Compound; Case; Method; Remark; Lower limit of log10 of the uptake rate on TiN(100) over that on HfO2 at 250 °C; Lower limit of log10 of the uptake rate on TiN(100) over that on HfO2 at 400 °C; Lower limit of log10 of the uptake rate on TiN(100) over that on HfO2 at 550 °C; Upper bound of the log10 uptake-rate ratio of TiN(100) to HfO2 at 250 °C; Upper bound of the log10 uptake-rate ratio of TiN(100) to HfO2 at 400 °C; Upper bound of the log10 uptake-rate ratio of TiN(100) to HfO2 at 550 °C
bare TiN(100) vs. amorphous HfO2 (6.7 OH nm⁻²); "initial uptake of MoO2Cl2 after the inhibitor pyridine (100 Pa; a layer with a one-molecule gap in each cell wherever it stays), p_precursor = 10 Pa"; transition-state theory on optB88-vdW//r²SCAN+rVV10 (no better than guessing on published processes); "r2SCAN+rVV10 missed its lab check on sticking probabilities; first steps on ideal surfaces, not a film's selectivity; one patch of a glass that a learned potential made; the limits are for a further step that takes 1 s or no time; this approach missed its lab check on selectivity; uptake on TiN(100) is rough"; -2.0; -5.6; -7.8; 0.0; 0.0; 0.1